- tetragonal In2AlSb3 (No. 119): r2SCAN+rVV10 bulk modulus B0 50 GPa